Task: estimate the DFT-r2SCAN result for an O atom (bonded to 2 In and 1 Zn at 1.95 to 2.11 Å) in amorphous phase of In-Ga-Zn-O with 5:1:6 cation stoichiometry (defect-free quenched configuration #6) (remark: such values missed their lab check; a learned potential made the glass).
Answer: C_Q(¹⁷O) -5.09 MHz and electric field gradient asymmetry parameter 0.87